Computed values

formula	system	functional	remark	result
lone nickel atom on a free-standing one-layer 1T-SnS<sub>2</sub> membrane with two S vacancies, one in each face and as near each other as possible	-	r2SCAN+rVV10	this method missed its lab check	binding energy at the most stable site, relative to the free atom (positive = bound) 4.94 eV; transition-state energy relative to the isolated atom, for passage through the sheet -3.28 eV; energy of the Ni atom at its global minimum site, bulk Ni as reference -0.10 eV; relative energy of the pass-through transition state (zero: Ni atom in its bulk) 1.57 eV; ΔE<sub>min</sub> (ref. adatom on pristine sheet) -0.58 eV; saddle-point energy for permeation through the sheet, relative to an adatom on the pristine sheet 1.09 eV
hydroxylated (111) surface of bixbyite-type In<sub>2</sub>O<sub>3</sub>, bearing 3.4 bridging OH groups per square nanometre	reaction O-InMe2* + H2O → O-InMe(OH)* + CH4 (co-reactant's ligand exchange; following O-H* + InMe3 → O-InMe2* + CH4; the grafted In is bonded to one O and one OH of the surface), lateral cell area of 1.78 nm²	r2SCAN+rVV10	this method missed its lab check on barriers; a higher saddle may lie on the way; the barrier may be largely the molecule's release from another site	activation barrier relative to the adsorbed state 1.50 eV; E<sub>TS</sub> relative to separated reactants 0.37 eV; activation energy of the reverse reaction starting from the adsorbed products 1.55 eV
the gas-phase dissociation SnCl3(NC4H8)⁻ → SnCl3 + NC4H8⁻	ligand: pyrrolidino	ωB97M-V//ωB97X-D3(BJ)	not checked against measurements	E<sub>diss</sub> at 0 K 3.97 eV
a-InGaZnO<sub>4</sub> (cooling rate 3 K/ps)	O atom (bonded to 1 In, 1 Ga and 2 Zn at 1.89 to 2.25 Å), no defects, quench #2	r2SCAN with semicore states	such values missed their lab check; a learned potential made the glass	¹⁷O quadrupole coupling constant (C_Q) -1.88 MHz
non-crystalline In–Ga–Zn oxide with [In]:[Ga]:[Zn] = 3:1:2	In atom (bonded to 5 O; 3.85 Å from the defect) at an O vacancy (charge +2; the missing O was bonded to 3 In and 1 Zn; nearest metals In at 2.4 Å, In at 2.5 Å, In at 2.6 Å, Zn at 2.8 Å and In at 3.5 Å)	HSE06 on r2SCAN geometries	such values missed their lab check, which had only other elements; a learned potential made the glass	¹¹⁵In quadrupole coupling C_Q (eQV_zz/h) 365 MHz
layered hexagonal (held flat) AlN with B on 16.7% of the cation sites, with the dopants filling adjacent basal planes in turn	stress-free, Al40B8N48 cell	DFT (PBEsol)	the same calculation in HSE06 missed its lab check	theoretical energy gap (counting any defect levels) 2.50 eV
bare monoclinic HfO2(-111)	reaction HfCl3* → HfCl2* + Cl* (further dissociation; following HfCl4 → HfCl3* + Cl*; the grafted Hf is bonded to two O of the surface), 1.31 nm² cell	RPBE//r2SCAN+rVV10	not checked against measurements	activation barrier from the start of the path 0.62 eV; reverse barrier height E<sub>b</sub>,rev 0.01 eV; E<sub>a</sub>,overall (largest energy increase from any state to a later one) 0.71 eV
rearranged form of amorphous Al2O3 with OH, after replacing 5.4 OH per nm² by F	reaction OH(surface) + HF(g) → F(surface) + H2O(g), 1.11 nm² cell	rev-vdW-DF2//r2SCAN+rVV10	not checked against measurements; a rebuilt layer, which a real surface needn't reach; one patch of a glass that a learned potential made	average ΔE of reaction over the coverage range from zero to the present coverage -0.36 eV; average reaction energy from 3.6 per nm² to this coverage -0.21 eV
bare GaAs(110)	intact adsorbed EtSH, coverage 0.74 per nm²	r2SCAN on r2SCAN+rVV10 geometries	-	vacuum-level shift upon adsorption (vs. the adsorbate-free surface) -0.68 eV
4H-SiC	P on the Si site next to F on the C site, 4H polytype, charge +1, spin 1/2, on the hexagonal site of Si and the quasi-cubic site of C, about C1 symmetry, nucleus: Si with 4 C at 1.88 to 1.91 Å, 3.09 Å from the atom with the most spin	hybrid DFT (HSE06)	-	spin density integrated over the atom's Voronoi cell 0.012 electrons; s-projected spin magnetization within the atom's PAW sphere 0.002 electrons; PAW-sphere p spin population of the atom 0.006 electrons
bare (110) face of NiAl	N atom (bonded to 2 C and Sn, and to Al of the surface; N-C 1.47 Å, N-Sn 2.24 Å, N-surface Al 2.08 Å) of intact adsorbed Sn(NMe2)4, adsorbed at a surface density of 1.08 × 10¹⁴ per cm²	PBEsol ΔSCF on r2SCAN+rVV10 geometries	its lab check passed, but had no case like this; partly dissociated, with a bond stretched by over 18%	N 1s BE (vs. E<sub>F</sub>, one-point calibration to experiment) 398.81 eV
gaseous PtO2	name: platinum dioxide	ωB97M-V//ωB97X-D3(BJ)	spin-contaminated	Pt 6s component of the MO emptied upon vertical ionization 42 %; Pt 5d component of the MO emptied upon vertical ionization 36 %; O 2p component of the MO emptied upon vertical ionization 18 %; vacated-MO fraction outside the free atoms' occupied AO shells (vertical ionization) 4 %; hole-orbital RMS radius (vertical ionisation) 1.4 Å